Calculated properties

## MgH2 (R3)
HSE results
calculated energy band gap: 5.00 eV

## SrClF (Pnma)
HSE results
calculated energy band gap: 7.62 eV

## Cs2LiInF6 (Fm-3m)
DD-r2SCANH with spin-orbit coupling results
calculated energy band gap: 10.59 eV

## ordered AlSb0.5As0.5 (R3m)
HSE results
calculated energy band gap: 1.13 eV